Q: What does PBEsol give for the band of the symmetric La-O stretch of OH bonded to Hf and two La (mixed with the antisymmetric La-O stretch of O bonded to Hf and three La; skeletal bend at Hf bonded to two Cl and four O; one mode per cell) at the reacting site after the step O-HfCl3* + H2O → O-HfCl2(OH)* + HCl (earlier: HfCl4 binds at O-H and loses Cl as HCl) on hydroxylated h-La2O3(0001) slab carrying 10.0 OH groups per nm² (1.2 nm² surface cell) (remark: not checked against measurements; one of several forms of this termination; the product may have lower forms; less sure, as it couples to atoms that were held)?
A: The absolute IR intensity A per cell (E-field perpendicular to the surface) is 11 km/mol.

Q: What does r2SCAN+rVV10 give for the band of the antisymmetric deformation of CH3 bonded to Ru and Si (the lower in wavenumber of 2 such; 2 modes per cell) at the reacting site before the step SiMe3* → SiMe2* + Me* (earlier: SiMe3(NMe2) dissociates at its bond to NMe2) on bare Ru(0001) (1.0 nm² cell) (remark: not checked against measurements)?
A: The absolute IR intensity A per cell (E-field perpendicular to the surface) is 0.7 km/mol.

Q: What does r2SCAN+rVV10 give for the band of the antisymmetric stretch of H bonded to two B (the lower in wavenumber of 2 such; one mode per cell) at the reacting site after the step Si-H* + B2H6 → Si-B2H5* + H2 on Si(100)-(2×1), with one H on each dimer atom (1.2 nm² cell) (remark: not checked against measurements; the product may have lower forms)?
A: The absolute IR intensity A per cell (E-field perpendicular to the surface) is 43 km/mol.

Task: estimate the PBEsol result for the band of the O-H stretch of hydrogen-bonded OH bonded to Si (the lower in wavenumber of 2 such; one mode per cell) at the reacting site after the step (O)2Hf(NEtMe)2* + H2O → (O)2Hf(NEtMe)(OH)* + HNEtMe (earlier: Hf(NEtMe)4 binds at O-H and loses NEtMe as HNEtMe, then the grafted group loses NEtMe as HNEtMe to another O-H) on a-SiO2 surface at a coverage of 4.1 OH/nm² (1.5 nm² surface cell) (remark: not checked against measurements; one small patch, and a learned potential made the glass; the product may have lower forms; rough, from few k-points).
Answer: sum of the two in-plane components of the infrared intensity per cell 3400 km/mol

Q: What does r2SCAN+rVV10 give for the band of the Mo-O stretch of O bonded to Hf and Mo (one mode per cell) at the reacting site after the step O-H* + O-MoO2Cl* → (O)2MoO2* + HCl (earlier: MoO2Cl2 binds at O-H and loses Cl as HCl) on hydroxylated m-HfO2(001) with 7.6 bridging OH/nm² (1.1 nm² surface cell) (remark: not checked against measurements; the product may have lower forms)?
A: The absolute IR intensity A per cell (E-field perpendicular to the surface) is 26 km/mol.

Task: estimate the rev-vdW-DF2 result for the band of the umbrella of CH3 bonded to N (one mode per cell) at the reacting site after the step NMe2* → MeN=CH2* + H* (earlier: NMe2 is adsorbed alone) on pristine Mo(110) (1.1 nm² surface cell) (remark: not checked against measurements; the product may have lower forms).
Answer: absolute IR intensity A per cell (E-field perpendicular to the surface) 0.1 km/mol

Q: What does r2SCAN+rVV10 give for the band of the antisymmetric Si-C stretch of CH3 bonded to Si (mixed with the rock of CH3 bonded to Si; the lower in wavenumber of 2 such; one mode per cell) at the reacting site after the step SiMe3(NMe2) → SiMe3* + NMe2* on bare GaN(10-10) (1.0 nm² cell) (remark: not checked against measurements; the product may have lower forms)?
A: The absolute IR intensity A per cell (E-field perpendicular to the surface) is 0.6 km/mol.

Task: estimate the r2SCAN+rVV10 result for the band of the bend of OH bonded to Ga and In (the higher in wavenumber of 2 such; one mode per cell) at the reacting site before the step O-H* + Si(OEt)4 → O-Si(OEt)3* + EtOH on amorphous InGaZnO4 with 6.9 OH per nm² (1.2 nm² cell) (remark: not checked against measurements; one small patch, and a learned potential made the glass).
Answer: absolute IR intensity A per cell (E-field perpendicular to the surface) 8.5 km/mol

Q: What does r2SCAN+rVV10 give for the band of the antisymmetric Ru-C stretch of CH bonded to two C and Ru (mixed with the skeletal bend at CH bonded to two C and Ru; one mode per cell) at the reacting site after the step Ru(chd)(CO)3 → Ru(chd)(CO)2* + CO (chd = 1,3-cyclohexadiene) on β-Si3N4(0001) with 6.0 NH2/nm² and 6.0 NH/nm² (1.5 nm² surface cell) (remark: not checked against measurements; the product may have lower forms)?
A: The absolute IR intensity A per cell (E-field perpendicular to the surface) is 0.1 km/mol.

Q: What does rev-vdW-DF2 give for the band of the O-H stretch of weakly hydrogen-bonded OH bonded to three Mg (2 modes per cell) at the reacting site after the step O-H* + Hf(NMe2)4 → O-Hf(NMe2)3* + HNMe2 on MgO(111) covered with bridging OH at 13.1 per square nanometre (0.9 nm² surface cell) (remark: not checked against measurements; the product may have lower forms)?
A: The absolute IR intensity A per cell (E-field perpendicular to the surface) is 43 km/mol.

Q: What does rev-vdW-DF2 give for the band of the symmetric Ge-B stretch of BH2 bonded to two Ge (one mode per cell) at the reacting site after the step B2H6(g) → BH3* + BH3(g) (at the two atoms of one dimer (bare Ge and bare Ge)) on otherwise H-terminated Ge(001)-2×1 (2.6 nm² surface cell) (remark: not checked against measurements; the product may have lower forms)?
A: The absolute IR intensity A per cell (E-field perpendicular to the surface) is 0.7 km/mol.

Q: What does r2SCAN+rVV10 give for the band of the Mo-O stretch of O bonded to two Al and Mo (mixed with the Al-O stretch of OH bonded to two Al; Al-O stretch of O bonded to two Al and Mo; one mode per cell) at the reacting site after the step O-H* + MoOCl4 → O-MoOCl3* + HCl on hydroxylated (0001) surface of α-Al2O3 at a bridging OH coverage of 15.3 nm⁻² (1.4 nm² surface cell) (remark: not checked against measurements; the product may have lower forms; less sure, as it couples to atoms that were held)?
A: The absolute IR intensity A per cell (E-field perpendicular to the surface) is 89 km/mol.

Q: What does rev-vdW-DF2 give for the band of the C-H stretch of CH3 bonded to N (the higher in wavenumber of 2 such; 2 modes per cell) at the reacting site after the step SiMe3* → SiMe2* + Me* (earlier: SiMe3(NMe2) dissociates at its bond to NMe2) on bare Ir(111) (1.0 nm² cell) (remark: not checked against measurements; the product may have lower forms)?
A: The absolute IR intensity A per cell (E-field perpendicular to the surface) is 24 km/mol.

Task: estimate the PBEsol result for the band of the Zr-O stretch of O bonded to Hf and Zr (mixed with the antisymmetric Zr-O stretch of O bonded to Hf and three Zr; one mode per cell) at the reacting site before the step O-HfCl3* + H2O → O-HfCl2(OH)* + HCl (earlier: HfCl4 binds at O-H and loses Cl as HCl) on hydroxylated m-ZrO2(-111) with 4.5 bridging OH/nm² (1.3 nm² surface cell) (remark: not checked against measurements; less sure, as it couples to atoms that were held).
Answer: absolute IR intensity A per cell (E-field perpendicular to the surface) 23 km/mol